r²SCAN gives a (1 0 0) slab of Nb₂Mn (P4₂/mnm, tetragonal) a surface energy σ of 2.40 J/m^2.